Simulation summary

Within r2SCAN + T-matrix and Boltzmann transport, a Ni-on-In substitution in bixbyite In$_2$O$_3$ (No. 206) (In(S$_6$) site, q = +1, without phonon-carrier scattering) (remark: this method missed its lab check on dopants that give free carriers; the defect's scattering is probably a little low; the change in the bonds probably reaches beyond the atoms calculated) is found to have a defect concentration n$_d$ that lowers κ$_L$ by 10% at 300 K of 1.5e+20 cm^-3.

A Pd-on-Ge substitution in zinc-blende Ge$_{0.5}$Si$_{0.5}$ (ordered structure, neutral charge state) was studied in PBEsol (partly with r2SCAN force constants) + T-matrix and Boltzmann transport (remark: the same calculation in r2SCAN missed its lab check; rough, as its electronic state depends on the k-points; the real, disordered material conducts heat much less well; the force constants are rough), where its defect concentration n$_d$ that lowers κ$_L$ by 10% at 300 K equals 6.6e+17 cm^-3 and its defect concentration n$_d$ that lowers κ$_L$ by 50% at 300 K equals 1.4e+19 cm^-3.